Calculated properties

At the PBEsol level, LiBiCr4O8 (space group I-4m2) (+2.4% uniaxial strain along [100]) shows an electron effective mass of 0.80 m₀.
According to PBEsol, intermetallic Co11Pd3 (space group #156) (under biaxial strain of +2.4% in the (0001) plane) has a net spin moment of 1.43 μB per atom.
According to PBE, lithium hafnium tungsten oxide (Li2HfWO6) (space group #146) (uniaxial strain ε = -3% along [0001]) (remark: doubtful) has a hole conductivity effective mass (directional harmonic mean) of 2.901 m₀.
According to r2SCAN, defect chalcopyrite ZnGa2S4 (space group I-4) (+1% uniaxial strain along [100]) has a calculated minimum vertical band gap of 2.908 eV.